ωB97X-D3(BJ) gives gaseous SiH3(StBu)⁺ (doublet, cation of: (tert-butanethiolato)silane) a zero-point energy of 4.056 eV.
ωB97X-D3(BJ) gives gaseous ClF2 (name: chlorine difluoride) a zero-point energy of 0.089 eV.
ωB97X-D3(BJ) predicts that gaseous IrCl4 (name: iridium tetrachloride) has a zero-point energy of 0.138 eV and a highest harmonic wavenumber of 425 cm-1.
ωB97X-D3(BJ) gives gaseous Zn(EtCp)2⁺ (doublet, cation of: bis(ethylcyclopentadienyl)zinc) a zero-point energy of 7.639 eV.
ωB97X-D3(BJ) gives gaseous Al(NH2)2⁺ (singlet, cation of: diamidoaluminium) a zero-point energy of 1.392 eV, a lowest harmonic wavenumber of 170 cm-1 and a highest harmonic wavenumber of 3662 cm-1.
ωB97X-D3(BJ) gives gaseous ZrOI2⁻ (doublet, anion of: diiodooxozirconium) a zero-point energy of 0.099 eV.
ωB97X-D3(BJ) predicts that gaseous Ga(CH2Ph)Cl2⁺ (doublet, cation of: (benzyl)dichlorogallium) has a zero-point energy of 3.305 eV.
ωB97X-D3(BJ) gives gaseous GaMe2(nBu) (name: butyldimethylgallium) a zero-point energy of 5.293 eV.
ωB97X-D3(BJ) gives gaseous CoOF2⁺ (triplet, cation of: difluorooxocobalt) (remark: lacks the spin-orbit correction) a zero-point energy of 0.136 eV.
ωB97X-D3(BJ) gives gaseous APTES⁺ (doublet, cation of: (3-aminopropyl)triethoxysilane) a zero-point energy of 8.940 eV.
ωB97X-D3(BJ) predicts that gaseous VOBr (name: bromooxovanadium) has a zero-point energy of 0.093 eV.
ωB97X-D3(BJ) gives gaseous TaCl2(OMe)⁺ (doublet, cation of: dichloro(methoxo)tantalum) a zero-point energy of 1.217 eV, a lowest harmonic wavenumber of 31 cm-1 and a highest harmonic wavenumber of 3210 cm-1.